HSE06 on r2SCAN geometries predicts that an O atom (bonded to 1 In, 1 Ga and 1 Zn at 1.83 to 2.07 Å) in amorphous InGaZnO4 (defect-free, quenched sample 4) (remark: such values missed their lab check; a learned potential made the glass) has an oxygen-17 quadrupolar coupling C_Q of 4.90 MHz.